DFT results

*MoBr₄ → *MoBr₃ + *Br on Mo(110) predosed with nitrogen to 8.0 atoms nm⁻², in-plane cell area 1.12 nm² by rev-vdW-DF2 (remark: this method missed its lab check on clean surfaces' barriers; the layer rearranges into a higher form than its reference, and a lower one may exist; an adsorbed state may be short-lived; it may split as it lands; the saddle has no imaginary mode on a rigid slab) → barrier height from the adsorbed reactant to the transition state 0.48 eV
loss of H from the side group of cyclo[C(C(CH)(CH₃))CHCHC(CH₂)CHCH]* to the surface, giving cyclo[C(C(C)(CH₃))CHCHC(CH₂)CHCH]* + H*, on Ru(10-11) by optB88-vdW//rev-vdW-DF2 (remark: the same calculation in rev-vdW-DF2 missed its lab check) → barrier height from the adsorbed reactant to the transition state 0.46 eV
H abstraction from adsorbed BH₂OC(CH₃)(CHC(CH₃)(O)), giving BHOC(CH₃)(CHC(CH₃)(O))* + H*, on Ir(111) by r2SCAN+rVV10//rev-vdW-DF2 (remark: the same calculation in rev-vdW-DF2 missed its lab check; the barrier may be far too high, as the path may not begin at the reactant's lowest pose; an earlier saddle may be higher) → barrier height from the adsorbed reactant to the transition state 0.46 eV, transition-state energy relative to the gas-phase reactant -2.24 eV
SiF* → F* + Si* on Rh(211) by RPBE//rev-vdW-DF2 → barrier height from the adsorbed reactant to the transition state 1.76 eV